| Crystal | Space group | Case | Theory | Atomic volume [Å3/atom] |
|---|---|---|---|---|
| NbFe₂In | Fm3̄m | ε_biax = -1% in the (110) plane | revTPSS | 13.7 |